[PBE] Fe4Ni in R-3m, #166, under 4.5 GPa pressure (remark: doubtful): density of states within about 0.2 eV of the Fermi level = 1.431 states/eV per atom, spin polarisation near the Fermi level = 2.90 %, largest spin moment on one atom = 2.073 μB
[PBE] LaSmCuO4 in I4mm: formation energy = -2.53 eV/atom